Calculated properties

According to PBEsol, monoclinic hafnium niobium carbide Hf2Nb2C3 (C2/m) has a volume of 13.2 Å³/atom. At the LAK level, tetragonal cesium thallium aluminum chloride Cs2TlAlCl6 (P4/mmm) shows a density of states within about 0.2 eV of the Fermi level of 0.068 states/eV per atom.